YAG garnet, Be_Al, Wyckoff position 24d, coordinated by 4 O at an average distance of 1.77 Å
functional: r2SCAN
unpaired electron number in the q = +2 state: 1
unpaired electron number in the q = 0 state: 1
unpaired electron number in the q = -1 state: 0.0